Simulation summary

formula; space group; experimental value; functional; remark; result
SrMn2NAs; Cmcm; -; GGA-PBEsol; -; lowest zone-center optical phonon frequency (negative if imaginary) 127.2 cm⁻¹
HgCd2ZnTe4; I-4; -; PET-MAD-S 1.6 (machine-learned potential); without LO-TO splitting; maximum zone-center phonon frequency (no LO-TO splitting) 170 cm⁻¹
Sr2FeO3; Immm; Sr2FeO3 (phase not stated): ordered moment = 3.1 μB (for Fe); DFT-LDA; -; "density of electronic states g(E) within roughly 0.2 eV on either side of the Fermi level 0.545 states/eV per atom; DOS spin polarization near EF -81.54 %; maximum spin magnetic moment on a single atom 2.362 Bohr magnetons"
Pd2Ge; P4/nmm; -; GGA-PBEsol; -; "density of electronic states g(E) within roughly 0.2 eV on either side of the Fermi level 0.179 states/eV per atom; direction-averaged Drude plasma frequency 3.174 eV; in-plane Drude plasma frequency 3.396 eV; c-axis Drude plasma frequency 2.675 eV; ρ0λ averaged over transport directions 29.14 10⁻¹⁶ Ω m²; bulk resistivity × MFP, basal plane 23.94 10⁻¹⁶ Ω m²"